Simulation summary

formula; system; theory; remark; shortest bond from adsorbate In to surface Co [Å]
InMe3 adsorbed on bare CoSi2(111), ending in a Si-Co-Si trilayer; 0.91 intact molecules per nm²; rev-vdW-DF2; at best metastable, as a reacted form is lower in r2SCAN+rVV10; 2.97
trimethylindium on clean Co(0001); coverage 1.19 per nm², reacted: split into InCH3 (on Co) and 2 × CH3 (on Co), 2 In-C bonds opened; vdW-DF2; -; 2.60